Simulation summary

Q: What does N12 give for NiBiNO in P4/nmm (at 3 GPa)?
A: The calculated electronic band gap is 0.00 eV.

Task: estimate the r2SCAN+D3(BJ)-ATM result for SnPt2S3Se3 in P3m1 (-0.8% biaxial strain in the (0001) plane).
Answer: calculated electronic band gap 0.90 eV

Q: What does PBEsol+D3(BJ)+SOC give for Cs2CuAuC4 in P4/mmm?
A: The calculated electronic band gap is 1.53 eV.

Q: What does DD-RSH-CAM give for Pb2GeCl6 in C2/m (on the lattice of Pb2GeBr6)?
A: The calculated electronic band gap is 4.36 eV.

Task: estimate the vdW-DF3-opt1 result for HfMo6P4 in P-6m2.
Answer: calculated electronic band gap 0.00 eV

Task: estimate the HSE06 result for ordered TiPdGe0.5Si0.5 in Pmc21.
Answer: calculated electronic band gap 0.00 eV

Q: What does r²SCAN give for In2C3P6 in Cmmm?
A: The calculated electronic band gap is 0.00 eV.

Measurements on SnS2 (P-3m1) find a band gap of 2.28 eV (single crystal, 300 K, indirect, XPS and IPES).
Task: estimate the GW (G0W0@r2SCAN) result for SnS2 in P21/c.
Answer: calculated electronic band gap 3.25 eV

Task: estimate the HSE06 result for MgCd2Zn3S6 in P3m1 (-1% biaxial strain in the (11-20) plane).
Answer: calculated electronic band gap 2.59 eV

Q: What does PBEsol give for Au5In in P-62m?
A: The calculated electronic band gap is 0.00 eV.

Task: estimate the HSE06 result for NaBeAs in P63/mmc (+2% biaxial strain in the (10-10) plane, other dimensions held).
Answer: calculated electronic band gap 1.93 eV

When SiC (P63mc) is measured, the band gap is 3.2 eV (2H).
Q: What does r2SCAN-L give for wurtzite SiC (started as wurtzite)?
A: The calculated electronic band gap is 2.57 eV.

Task: estimate the HSE06+D3(BJ) result for C10H12N2Te4 in P-1.
Answer: calculated electronic band gap 2.40 eV

Q: What does GW (G0W0@HSE06) give for MgCdSi2As4 in Fmm2?
A: The calculated electronic band gap is 0.88 eV.

Task: estimate the HISS result for SrCaIrPtSn4 in Amm2.
Answer: calculated electronic band gap 0.00 eV

Task: estimate the TASK result for Sr2CaBi2 in Cmc21 (+1% biaxial strain in the (001) plane).
Answer: calculated electronic band gap 1.22 eV

Q: What does evGW0@r2SCAN give for C3H5N9 in P-1 (-3% biaxial strain in the (001) plane)?
A: The calculated electronic band gap is 6.76 eV.

Q: What does r2SCANh give for ZrSnPt2Se8 in P1 (-1% biaxial strain in the (001) plane)?
A: The calculated electronic band gap is 1.10 eV.

Q: What does HSEsol give for AgLi2IrH6 in P-3m1 (-1% biaxial strain in the (0001) plane)?
A: The calculated electronic band gap is 2.84 eV.

Task: estimate the HSE06 result for MgAl2GeO6 in R-3.
Answer: calculated electronic band gap 6.68 eV

Task: estimate the HSE06 result for C4H24Cl2N8NiO8S4 in P-1.
Answer: calculated electronic band gap 4.90 eV

Q: What does HSE03 give for SrSn2Se3 in Immm (+2.4% uniaxial strain along [010])?
A: The calculated electronic band gap is 0.87 eV.

Task: estimate the HSE06 result for AgIn3Sb2Se2 in P-4m2.
Answer: calculated electronic band gap 0.17 eV

Task: estimate the TM result for HgInPb in C2/m.
Answer: calculated electronic band gap 0.00 eV